formula  symmetry  case  theory  remark  largest shift of a host atom [Å]
Ga5Mg  C2/m  neutral interstitial B (B_i), supercell size: 36 atoms  r2SCAN meta-GGA  -  0.568
AlBP2  Pmn21  neutral vacant P site (Va_P) (4-fold site), supercell size: 32 atoms  r2SCAN meta-GGA  -  0.378
ordered TaMoS2.5Se1.5  P3m1  neutral vacant Se site (Va_Se) (site 2 of 3), supercell size: 48 atoms  r2SCAN+D3(BJ)  doubtful: the cells may differ in a second way, such as a distortion that only some of them made, so their differences needn't come from the stated change  0.063
BaCu2Si  Pmmn  neutral Si interstitial, 32-atom cell  r2SCAN meta-GGA  -  1.516
Os2Ba6N6O  R-3  neutral O self-interstitial (O_i), supercell size: 30 atoms  r2SCAN meta-GGA  -  0.148
SnIn6Ag2  Cm  neutral interstitial C (C_i), supercell size: 27 atoms  r2SCAN meta-GGA  -  0.500
ordered KNaS0.5Se0.5  P4mm  neutral K self-interstitial (K_i), supercell size: 24 atoms  r2SCAN meta-GGA  -  0.494
Al3PdTa2  P63/mmc  neutral antisite Al on the Pd sublattice (Al_Pd), supercell size: 36 atoms  r2SCAN meta-GGA  -  0.076
Fe3Ti2Sb2  R3m  neutral interstitial H (H_i), supercell size: 28 atoms  r2SCAN meta-GGA  doubtful: the run may have ended in a false, metastable or unconverged electronic or spin state  0.116
CoZr6As2  P31m  neutral Co self-interstitial (Co_i), supercell size: 27 atoms  r2SCAN meta-GGA  -  0.437
NbTaSi3C5  P3m1  neutral Ta self-interstitial (Ta_i), supercell size: 40 atoms  r2SCAN meta-GGA  -  1.564
Pd2Te3  R-3m  neutral Pd self-interstitial (Pd_i), supercell size: 35 atoms  r2SCAN meta-GGA  -  0.232
PdCu6  R-3m  neutral Pd-on-Cu antisite (site 3 of 3), 28-atom cell  r2SCAN meta-GGA  -  0.139
VHf6Sb2  P31m  neutral interstitial C (C_i), supercell size: 27 atoms  r2SCAN meta-GGA  -  0.652
CaHfAg2Sb4  P4mm  neutral Sb interstitial, 32-atom cell  GGA-PBEsol  -  1.648
CoFe6Ge  R-3m  neutral interstitial B (B_i), supercell size: 32 atoms  r2SCAN meta-GGA  -  0.406
Zn2Pt2Ba  I4/mmm  neutral interstitial H (H_i), supercell size: 25 atoms  r2SCAN meta-GGA  -  0.414
SnSi5Ge6  P2  neutral Si self-interstitial (Si_i), supercell size: 24 atoms  r2SCAN meta-GGA  -  0.284
SrBiO3  R3  neutral Li interstitial, 30-atom cell  r2SCAN meta-GGA  -  0.524
W7V  P4/mmm  neutral interstitial H (H_i), supercell size: 32 atoms  r2SCAN meta-GGA  -  0.072
MnLiCsTe2  I-4m2  neutral Mn self-interstitial (Mn_i), supercell size: 45 atoms  r2SCAN meta-GGA  not the ground state  3.018
Al5InN5P  Cm  neutral antisite P on the N sublattice (P_N) (site 4 of 5), supercell size: 36 atoms  r2SCAN meta-GGA  -  0.370
Sn2Se3  R-3m  neutral Sn self-interstitial (Sn_i), supercell size: 35 atoms  r2SCAN+D3(BJ)  -  0.394
Ti4P3  I-43d  neutral P self-interstitial (P_i), supercell size: 28 atoms  r2SCAN meta-GGA  -  0.286